{"compound": "tetragonal Fr₂MnI₂Cl₄", "space_group": "I4/mmm", "method": "r2SCAN+rVV10", "largest single-site spin moment (m_max) [μ_B]": 3.490}
{"compound": "orthorhombic MoAlO₄", "space_group": "Cmmm", "system": "lattice fixed to that of MoInO₄", "method": "DFT-LDA", "largest single-site spin moment (m_max) [μ_B]": 0.805}